Simulation summary

Al2SiO5 glass, reaction Al-O + HF → Al-F + H-O of one molecule with one Al-O bond, for one reaction site picked to give a low-energy transition state, where O joining 1 Si and 1 Al at 156° is displaced from Al bonded to 4 O, breaking a 1.72 Å bond by r2SCAN on r2SCAN+rVV10 geometries (remark: the same calculation in r2SCAN+rVV10 missed its lab check on reaction energies; a learned potential made the glass; other bonds change too; the search is unsure in glasses with a metal; the molecule splits at another bond first; the attacked bond doesn't fully break) → energy of reaction from the separated gas molecule and glass, negative when energetically favored -1.35 eV
CH3CHCH* → CH3CCH* + H* on Mo(110) by r2SCAN+rVV10//rev-vdW-DF2 (remark: not checked against measurements) → ΔE_r (each adsorbed species calculated separately) -1.30 eV
hydrogenated amorphous silicon, with 10% H (modelled as H12Si108), reaction Si-H + HF → Si-F + H2 of one molecule with one Si-H bond, at one 1.5 Å bond picked as typical, with the attacked Si bonded to H at 1.50, Si at 2.35, Si at 2.36 and Si at 2.36 Å, and the leaving H to 1 Si by r2SCAN+rVV10 (remark: this method missed its lab check on reaction energies; a learned potential made the glass; some cells of the glass have a lower form) → ΔE_rxn (vs. free molecule + empty glass, by-product removed to the gas phase, negative = favourable) -0.99 eV
otherwise bare Si(001)-2×1 with a single-atomic-layer Ge termination, reaction GeH2* → Ge* + H2(g) (elimination from an adsorbed fragment; the group's H leaves with one of its own H atoms) bridging the two atoms of one dimer (Ge and Ge), slab model with a 2.36 nm² lateral cell by RPBE//r2SCAN+rVV10 (remark: not checked against measurements; the surface rearranged as it relaxed) → reaction energy with products at infinite separation 0.24 eV, reaction energy ΔE before by-product desorption, products adsorbed 0.26 eV, energy of desorption of the gaseous product -0.02 eV
bare Ru(0001) surface, reaction CoCp2 → Co(C5H5)* + C5H5* (CoCp2 = bis(cyclopentadienyl)cobalt), 1.01 nm² of surface per supercell by RPBE//r2SCAN+rVV10 (remark: not checked against measurements) → E(adsorbed products) − E(separated reactants) -1.79 eV
amorphous HfO2 with 6.7 OH per nm², reaction SiMe2(NMe2)2 → SiMe2(NMe2)* + NMe2* (SiMe2(NMe2)2 = bis(dimethylamino)dimethylsilane), 1.19 nm² cell by rev-vdW-DF2//r2SCAN+rVV10 (remark: not checked against measurements; one patch of a glass that a learned potential made; other bonds change too) → annealed-surface reaction energy, separated reactants to adsorbed products -0.45 eV
clean monoclinic ZrO2(-111) surface, etch step PF3(g) → F (on 1 Zr) + PF2 (on 1 O and 2 Zr) (PF3 breaking its P-F bond), simulation box with 1.33 nm² in-plane area by rev-vdW-DF2//r2SCAN+rVV10 (remark: not checked against measurements) → product energy relative to the separated reactants -1.26 eV
reaction Ti(cyclo[CCHCHCHCH])(CH3)2(Cp)* → Ti(CH3)2(Cp)* + cyclo[CCHCHCHCH]* on Si-terminated C54-TiSi2(111) by r2SCAN+rVV10//rev-vdW-DF2 (remark: this method puts whole depositions too far uphill; the surface itself rearranges) → ΔE_r (each adsorbed species calculated separately) 0.44 eV